DFT results

Calculations on aqueous [Zn(C6H4O2)(H2O)4] (octahedral, singlet, ligand bound by 2 phenolic O; ligand, in any protonation state: catecholate) with B3LYP-D4/C-PCM with no outer waters yield a bond length from Zn to the ligand's phenolic O of 2.015 Å, a shortest bond length from Zn to water of 2.167 Å and a longest bond length from Zn to water of 2.252 Å.